| Compound | Space group | measured | Method | low-frequency dielectric constant |
|---|---|---|---|---|
| monoclinic LiBe3AlS5 | P21 | - | r²SCAN | 7.2 |
| Li2SrSiO4 | P3121 | - | r²SCAN | 7.8 |
| monoclinic TlC2O2 | C2/m | - | r²SCAN | 9.8 |
| cubic Sr3Cd3Sb4 | I-43d | - | r²SCAN+rVV10 | 29.4 |
| rhombohedral RbInO2 | R-3m | - | HSE | 11.0 |
| tetragonal BaLa2S4 | I-42d | - | r²SCAN | 21.6 |
| rhombohedral Zn3AlAsTe3 | R3m | - | r²SCAN+rVV10 | 10.7 |
| triclinic Pr3AgO6 | P-1 | - | r²SCAN | 19.2 |
| rhombohedral NaBiTi2O6 | R3 | Bi0.5Na0.5TiO3 (alloy, perovskite, rhombohedral, R3c): static permittivity = 705 (ceramic, 298 K, at 100 kHz, 95% dense, LCR meter) | HSE | 98.8 |
| Na2HfF6 | P42/mnm | - | r²SCAN | 5.2 |
| Na5CuPoO2 | P4/mmm | - | r²SCAN | 7.4 |
| hexagonal NaNbS2 | P63/mmc | - | r²SCAN | 12.2 |
| tetragonal LiScSe2 | I41/amd | - | r²SCAN | 25.7 |
| monoclinic HgPtSeS | P21 | - | r²SCAN+rVV10 | 14.3 |
| cubic BaMg2F6 | Fm-3m | - | HSE | 7.8 |
| monoclinic K2TlCl3 | C2/m | - | r²SCAN+rVV10 | 15.2 |
| rhombohedral Bi13O20 | R3 | - | r²SCAN+rVV10 | 38.6 |
| Na3AuS2 | R-3c | - | r²SCAN+rVV10 | 7.1 |
| monoclinic Li4(BH4)Cl3 | Cc | - | r²SCAN | 5.4 |
| Na2LiAlF6 | R-3 | - | r²SCAN | 12.8 |
| orthorhombic LiAs | P212121 | - | r²SCAN | 18.5 |
| rhombohedral NaVO3 | R3c | NaVO3 (C2/c): static permittivity = 17 (single crystal, along c) | r²SCAN | 16.4 |
| monoclinic RbTlWO4 | C2 | - | r²SCAN | 9.9 |
| tetragonal CsNa2AsS4 | I-42m | - | r²SCAN+rVV10 | 6.6 |
| ZrGeO4 | Cmmm | - | r²SCAN | 23.3 |
| tetragonal K2LiGaF6 | P4/mmm | - | r²SCAN | 9.4 |
| cubic Cu3VSe4 | P-43m | - | r²SCAN | 8.2 |
| tetragonal Na3MoO4Cl | P4/nmm | - | r²SCAN | 6.0 |
| orthorhombic LiAlSiSe4 | I222 | - | r²SCAN+rVV10 | 6.7 |
| orthorhombic ZnBe2Br6 | Pmm2 | - | r²SCAN+rVV10 | 5.5 |
| orthorhombic NaLi2BrCl2 | Cmc21 | - | r²SCAN | 4.8 |
| Na2SrTa2O7 | I4/mmm | - | r²SCAN | 110.2 |